DFT results

The (010) surface of Li2Ba2ZrS5 (C2/m) (4.0 Å film) was studied in HISS+SOC (remark: doubtful: it includes the strain energy of another functional's geometry), where its surface formation energy equals 0.50 J m⁻².